Task: estimate the r2SCAN+rVV10 result for Cs4OCl2 [C2/m].
Answer: E<sub>f</sub> -1.8 eV per atom

Task: estimate the rev-vdW-DF2 result for Ge2ICl7 [R3m].
Answer: volume 37 Å³ per atom